Computed values

| crystal | space group | theory | valence-band hole effective mass at an angle of 11° to a [m₀] | hole effective mass at 11° from the normal to the ab plane [m₀] | m_h* (∥ b) [m₀] |
|---|---|---|---|---|---|
| KTlZnBr4 | P21/m | r2SCAN+rVV10 | 1.4 | 2.3 | 2.4 |